compound	symmetry	method	E_form [eV per atom]
cubic PaON	F-43m	r2SCAN	-3.01